First-principles data

Calculations on wurtzite SiC (started as wurtzite) with LDA yield a computed lowest direct bandgap of 3.881 eV. As measured, SiC (3C, F-43m) has a smallest direct gap of 5.8 eV (X5v-X1c critical point transition, assigned with band calculation, reflectivity).
Calculations on cubic CsPbCl3 [Pm-3m] with vdW-DF-C09 yield a computed lowest direct bandgap of 1.900 eV.